Calculations on Ta3Pd2Zn (P4mm) with DFT (PBEsol) yield a softest optical mode frequency at q = 0 (negative if unstable) of 63.87 cm^-1, a basal-plane resistivity due to electron-phonon scattering at 300 K of 33.78 μΩ-cm, a phonon-limited resistivity along the c axis at 300 K of 95.52 μΩ-cm, an electron-phonon interaction constant lambda of 0.871 and an electron mean free path λ (300 K) of 3.596 nm.
With DFT (PBEsol), we obtain for ordered Zr₀.₅Ti₀.₅PtSi (P4̄m2) (under biaxial strain of -3% in the (001) plane) a cell volume per atom of 17.2 Å³/atom.